Simulation summary

r2SCAN-L predicts that orthorhombic CeRu2CP [Cmcm] has a density of electronic states g(E) within roughly 0.4 eV on either side of the Fermi level of 1.558 states/eV per atom.
r2SCAN+rVV10 predicts that the point defect V(Ta)^{×} (next to 5 Se and 1 Te) in triclinic Ta2Mo2Se5Te3 [P1] (calculated in a cell of 24 atoms) has a density of electronic states g(E) within roughly 0.4 eV on either side of the Fermi level of 0.301 states/eV per atom.
r2SCAN meta-GGA predicts that hexagonal Ti4AlSiN2 [P-6m2] has a density of electronic states g(E) within roughly 0.4 eV on either side of the Fermi level of 0.426 states/eV per atom.
r2SCAN+SOC gives trigonal Ta4Nb2C3 [P3m1] a density of electronic states g(E) within roughly 0.4 eV on either side of the Fermi level of 0.263 states/eV per atom.
DFT (PBEsol) predicts that the point defect Sb(Sn) (next to 4 Ge) in rhombohedral Sn2Si4CGe5 [R3] (doped with 25% antimony) has a density of electronic states g(E) within roughly 0.4 eV on either side of the Fermi level of 0.260 states/eV per atom.
DFT (PBEsol) gives the point defect Zr(W) in trigonal TiWP2 [P-3m1] (on 1 of 9 sublattice sites) a density of electronic states g(E) within roughly 0.4 eV on either side of the Fermi level of 0.484 states/eV per atom.
DFT (PBEsol) gives the point defect P(C) (site 1 of 6) in trigonal TiHf4NbC6 [P3m1] (on 1 of 24 sublattice sites) (remark: doubtful) a density of electronic states g(E) within roughly 0.4 eV on either side of the Fermi level of 0.211 states/eV per atom.
r2SCAN+SOC predicts that HfTiZr4Ga4 [P4/m] (remark: doubtful) has a density of electronic states g(E) within roughly 0.4 eV on either side of the Fermi level of 1.022 states/eV per atom, a highest spin moment of any atom of 0.103 μB and a maximum absolute site-resolved orbital moment m_orb of 0.004 μB.
DFT-LDA predicts that tetragonal Nb3VRu4 [P4/mmm] has a density of electronic states g(E) within roughly 0.4 eV on either side of the Fermi level of 0.947 states/eV per atom.
DFT (PBEsol) gives Ca6PdSb2 [P-62m] a density of electronic states g(E) within roughly 0.4 eV on either side of the Fermi level of 0.602 states/eV per atom.
DFT (PBEsol) gives triclinic Ni3AuSn2Sb [P1] a density of electronic states g(E) within roughly 0.4 eV on either side of the Fermi level of 0.491 states/eV per atom.
DFT (PBEsol) gives the point defect S(O) in rhombohedral Li8TaO6 [R-3] (doped with 4.17% sulfur) a density of electronic states g(E) within roughly 0.4 eV on either side of the Fermi level of 0.325 states/eV per atom.